Compound  Symmetry  Theory  Remark  ΔE_mix vs. R-3 La2BiAlO6 and R-3 Sc2BiAlO6 [meV atom⁻¹]
LaScBiAlO6  #146  B3LYP  doubtful: it includes the strain energy of another functional's geometry  24.14